At the r2SCAN with hybrid band edges level, a-Al2O3/GaN (remark: a learned potential made the glass; this method failed a lab check: barrier for electrons) shows a conduction-band edge of the insulator above that of the semiconductor of 2.53 eV. Experimentally, the interface of GaN with Al2O3 has a conduction band offset of 2.1 eV (Al2O3's edge is the higher, ALD Al2O3, C-V).
According to r2SCAN+rVV10 with HSE06 band edges, a Bi3Se4(0001)/BiOF(001) Schottky contact (remark: this method failed a lab check: a barrier's change between two metals on one substrate) has a Schottky barrier height for electrons of 1.75 eV and a Schottky barrier height for holes of 2.46 eV.
At the r2SCAN+rVV10 with HSE06 band edges level, Pnma Co2Si(001) on F-43m SiC(110) (remark: this method failed a lab check: a barrier's change between two metals on one substrate) shows a Schottky barrier height for electrons of 0.790 eV and a Schottky barrier height for holes of 1.43 eV.
At the r2SCAN+rVV10 with HSE06 band edges level, the LaScO3(001) (orthorhombic perovskite type)–Ir(001) interface shows a Schottky barrier height for electrons of 2.96 eV.
According to r2SCAN+rVV10 with HSE06 band edges, a Co2MnSi(110)/SiC2N4(110) Schottky contact (remark: this method failed a lab check: a barrier's change between two metals on one substrate) has a Schottky barrier height for electrons of 2.57 eV and a Schottky barrier height for holes of 2.99 eV.
According to r2SCAN+rVV10 with HSE06 band edges, I4/mmm La2BiO2(101) on P63mc CdS(0001)B, fit 2 (remark: this method failed a lab check: a barrier's change between two metals on one substrate) has a Schottky barrier height for electrons of 0.398 eV and a Schottky barrier height for holes of 1.79 eV.
According to r2SCAN+rVV10 with HSE06 band edges, an α-W(100)/SrSe(100) Schottky contact (remark: this method failed a lab check: a barrier's change between two metals on one substrate) has a Schottky barrier height for electrons of 0.178 eV and a Schottky barrier height for holes of 2.76 eV.
According to r2SCAN+rVV10 with HSE06 band edges, a NbAs2(001)/Li2Se(110) Schottky contact (remark: this method failed a lab check: a barrier's change between two metals on one substrate) has a Schottky barrier height for electrons of 1.25 eV and a Schottky barrier height for holes of 2.43 eV.
At the r2SCAN with HSE06 band edges level, the interface between Ho and BeTe(001) (remark: this method failed a lab check: a barrier's change between two contacts on one III–V crystal; this method failed a lab check: a barrier's change between two nitrides or other such compounds on Si or Ge; 4f levels left out) shows a Schottky barrier height for electrons of 0.896 eV and a Schottky barrier height for holes of 1.51 eV.
According to r2SCAN+rVV10 with HSE06 band edges, P63/mmc Ti(10-10) on P42/m La2Pd2O5(110) (remark: this method failed a lab check: a barrier's change between two metals on one substrate) has a Schottky barrier height for electrons of 1.10 eV and a Schottky barrier height for holes of 1.76 eV.
According to r2SCAN with HSE06 band edges, the interface between Sb and CdSe(000-1) (remark: this method failed a lab check: a barrier's change between two contacts on one III–V crystal; this method failed a lab check: a barrier's change between two nitrides or other such compounds on Si or Ge) has a Schottky barrier height for electrons of 0.905 eV and a Schottky barrier height for holes of 0.509 eV.
At the r2SCAN+rVV10 with HSE06 band edges level, a Ti(10-11)/MgS(100) Schottky contact, lattice match 2 (remark: this method failed a lab check: a barrier's change between two metals on one substrate) shows a Schottky barrier height for electrons of -0.0181 eV and a Schottky barrier height for holes of 3.85 eV.